Q: What does HSE06 give for Mg on In's site next to a vacancy of O in bixbyite In2O3 (space group Ia-3) (charge +2, spin 1/2, on the In site with 6 O at a mean 2.19 Å, about C1 symmetry, nucleus: In with 6 O at 2.17 to 2.19 Å, 3.68 Å from the atom with the most spin)?
A: The indium-115 quadrupole coupling constant eQV_zz/h is 150 MHz, the asymmetry of the EFG tensor is 0.05, the Voronoi atomic spin population ρ is -0.003 electrons, the s-projected spin magnetization within the atom's PAW sphere is -0.002 electrons and the atomic p spin population ρp (PAW sphere) is -0.002 electrons.

Q: What does HSE06 give for Mn on the Ga site in InGaZnO4 (space group P2/m) (Ga and Zn ordered in rows, charge +2, spin 1, about Cs symmetry, nucleus: In with 6 O at 2.13 to 2.28 Å, 3.61 Å from the atom with the most spin, mean of 2 alike) (remark: the sign means little, as η is near 1)?
A: The indium-115 quadrupole coupling constant eQV_zz/h is 163 MHz and the asymmetry of the EFG tensor is 0.99.